Calculated properties

According to r2SCAN+rVV10, the band of the umbrella of SiH3 bonded to Si (one mode per cell) at the reacting site after the step SiH2(g) + H* → SiH3* (at a surface Si atom at a step's edge; with very narrow terraces) on stepped 4H-SiC(000-1) (bilayer steps, H-covered) (2.6 nm² cell) (remark: the product may have lower forms) has a harmonic wavenumber of 889 cm-1 and a harmonic wavenumber with D in place of H of 663 cm-1.